{"compound": "In₂GaAlO₆", "space_group": "Cm", "method": "PBE+D3", "volume [Å³/atom]": 12}
{"compound": "M'-yttrium tantalate", "system": "(010)-oriented surface, thickness t = 5.4 Å", "method": "GGA-PBEsol", "electron affinity [eV]": 3.0}